Simulation summary

We ran DFT-PBEsol on interstitial C at the coincidence interface of B20 CoSi(001) with Ti(0001) (one solute atom per 1.15 nm², matched at 6:15 surface cells, rotated by 0°, Ti strained by 3.4% and -0.5%) (remark: not checked against measurements; an idealized interface, with no sites tried inside the Ti; the partner has distorted; the interface was relaxed in a higher electronic state) and found that its segregation energy at the most stable site, relative to an interstitial site in bulk CoSi (negative = favourable) is -5.41 eV.